At the GW (G0W0 from r2SCAN) level, the point defect Cl$_{O}$ (site 2 of 4) in CaO$_{4}$Sb (#2) (1 in 16) shows a calculated occupied-unoccupied gap of 2.082 eV.